Computed values

## the gas-phase protolysis Ta(CH3O)2(CH3)Cl2 + CH3OH → Ta(CH3O)3Cl2 + CH4
ωB97X-D3(BJ) results
r(Ta–C) of the reacting bond in the first reactant: 2.13 angstrom
Ta–C Mayer bond order in the first reactant (reacting bond): 1.10
q(Ta) (Hirshfeld, reactant 1): 0.71 e
R_H–O (reacting bond in reactant 2): 0.96 angstrom
Mayer bond order of the reacting H-O bond in the second reactant: 0.98

## gas-phase reaction Ta(CH3)3Cl2 + HCOOH → Ta(HCOO)(CH3)2Cl2 + CH4
ωB97X-D3(BJ) results
r(Ta–C) of the reacting bond in the first reactant: 2.14 angstrom
Ta–C Mayer bond order in the first reactant (reacting bond): 1.10
q(Ta) (Hirshfeld, reactant 1): 0.68 e
R_H–O (reacting bond in reactant 2): 0.97 angstrom
Mayer bond order of the reacting H-O bond in the second reactant: 0.95